{"compound": "Pb3Se2Te", "space_group": "P-3m1, trigonal", "system": "neutral Pb vacancy (next to 6 Se), 24-atom host supercell, chemical potentials taken from the elemental phases", "method": "HSE06", "remark": "doubtful: it includes the strain energy of another functional's geometry", "formation enthalpy [eV]": 2.7}
{"compound": "La2AuSb4", "space_group": "P-4m2", "system": "neutral Au vacancy, 28-atom cell, from the pure elements", "method": "r2SCAN", "formation enthalpy [eV]": 1.2}
{"compound": "alpha-FeSO4", "space_group": "Cmcm", "system": "neutral O vacancy (2-fold site), 36-atom cell, from the pure elements", "method": "r2SCAN", "formation enthalpy [eV]": 2.8}
{"compound": "Bi3Sc8AsTe4", "space_group": "R-3m, rhombohedral", "system": "neutral Bi vacancy, 32-atom host supercell, chemical potentials taken from the elemental phases", "method": "r2SCAN", "formation enthalpy [eV]": 2.9}